Within PBEsol, CGe2Mn2Zr2 in #139 is found to have a volume of 14.1 Å³ per atom.
AgGe2Ti in #129 was studied in HSE06 (remark: without LO-TO splitting), where its highest zone-center phonon frequency equals 244 cm⁻¹.